First-principles data

According to DFT-r2SCAN, an O atom (bonded to 1 In and 3 Zn; to 1 In and 2 Zn without the defect; 2.36 Å from the defect) at an O vacancy (charge +2; the missing O was bonded to 3 In and 1 Zn; nearest metals In at 1.8 Å, Zn at 2.2 Å, In at 2.4 Å, In at 2.6 Å and Zn at 3.3 Å) in InGaZnO4 (amorphous, quench rate = 270 K/ps) (remark: not checked against measurements; a learned potential made the glass; includes a lasting rearrangement of the glass; without the cell's charged background, about 0.2 eV higher per unit of positive charge; with the core hole its sign may differ) has an initial-state ΔBE(O 1s) vs. the O mean in the defect-free film of -0.13 eV and a change in the atom's initial-state O 1s binding energy on introducing the defect of 0.52 eV.